Simulation summary

When HfZrNi2 (Amm2) is calculated with DFT-r2SCAN, the mean Bader charge on hafnium atoms is 1.46 e, the mean Bader charge on zirconium atoms is 1.47 e and the mean Bader charge on nickel atoms is -1.47 e.

We ran r²SCAN+U+rVV10 on Cu5MnBr12 (C2/m) and found that its mean Bader charge on copper atoms is 0.81 e, its mean Bader charge on manganese atoms is 1.34 e and its mean Bader charge on bromine atoms is -0.45 e.

When CuNi2TeO6 (P1) is calculated with r²SCAN+U, the mean Bader charge on copper atoms is 1.29 e, the mean Bader charge on nickel atoms is 1.34 e, the mean Bader charge on tellurium atoms is 3.36 e and the mean Bader charge on oxygen atoms is -1.22 e.

When C18H14N4O2S (P-1, triclinic) is calculated with r²SCAN+rVV10, the mean Bader charge on carbon atoms is 0.18 e, the mean Bader charge on hydrogen atoms is 0.07 e, the mean Bader charge on oxygen atoms is -0.51 e, the mean Bader charge on nitrogen atoms is -0.88 e and the mean Bader charge on sulfur atoms is 0.27 e.

When CaMg14Zr (P4/mmm, tetragonal) is calculated with DFT-r2SCAN, the mean Bader charge on calcium atoms is 1.15 e, the mean Bader charge on magnesium atoms is 0.19 e and the mean Bader charge on zirconium atoms is -3.81 e.

We ran DFT-r2SCAN on CaAuAl (Pnma, orthorhombic) and found that its mean Bader charge on calcium atoms is 1.38 e, its mean Bader charge on gold atoms is -2.56 e and its mean Bader charge on aluminum atoms is 1.18 e.

When TiSnBi (Fddd, orthorhombic) is calculated with DFT-r2SCAN, the mean Bader charge on titanium atoms is 1.00 e, the mean Bader charge on tin atoms is -0.53 e and the mean Bader charge on bismuth atoms is -0.47 e.

We ran DFT-r2SCAN on Sc6PdP2Se3 (C2/m) and found that its mean Bader charge on scandium atoms is 1.65 e, its mean Bader charge on palladium atoms is -1.74 e, its mean Bader charge on phosphorus atoms is -1.91 e and its mean Bader charge on selenium atoms is -1.44 e.

When Sc6GeAs3P2 (C2/m) is calculated with DFT-r2SCAN, the mean Bader charge on scandium atoms is 1.66 e, the mean Bader charge on germanium atoms is -1.57 e, the mean Bader charge on arsenic atoms is -1.63 e and the mean Bader charge on phosphorus atoms is -1.75 e.

When SrCu2Ga (P63/mmc, hexagonal) is calculated with DFT-r2SCAN, the mean Bader charge on strontium atoms is 1.35 e, the mean Bader charge on copper atoms is -0.51 e and the mean Bader charge on gallium atoms is -0.33 e.

When MgZr2In3 (Cmmm, orthorhombic) is calculated with DFT-r2SCAN, the mean Bader charge on magnesium atoms is 1.45 e, the mean Bader charge on zirconium atoms is 0.92 e and the mean Bader charge on indium atoms is -1.09 e.

When Li6MnV3(PO4)6 (P1) is calculated with r²SCAN+U, the mean Bader charge on lithium atoms is 0.91 e, the mean Bader charge on manganese atoms is 1.62 e, the mean Bader charge on vanadium atoms is 2.16 e, the mean Bader charge on phosphorus atoms is 3.89 e and the mean Bader charge on oxygen atoms is -1.54 e.

We ran DFT-r2SCAN on Pd6Au5Sn (Immm, orthorhombic) and found that its mean Bader charge on palladium atoms is -0.03 e, its mean Bader charge on gold atoms is -0.15 e and its mean Bader charge on tin atoms is 0.95 e.

When CdMnIn2Cl6 (R-3, rhombohedral) is calculated with r²SCAN+U+rVV10, the mean Bader charge on cadmium atoms is 1.24 e, the mean Bader charge on manganese atoms is 1.47 e, the mean Bader charge on indium atoms is 0.83 e and the mean Bader charge on chlorine atoms is -0.73 e.

We ran r²SCAN+U+rVV10 on Mn2AuI8 (C2/m) and found that its mean Bader charge on manganese atoms is 1.20 e, its mean Bader charge on gold atoms is 0.15 e and its mean Bader charge on iodine atoms is -0.32 e.

We ran r²SCAN+rVV10 on BaMnP2Se8 (P-3, trigonal) and found that its mean Bader charge on barium atoms is 1.50 e, its mean Bader charge on manganese atoms is 1.14 e, its mean Bader charge on phosphorus atoms is 0.48 e and its mean Bader charge on selenium atoms is -0.45 e.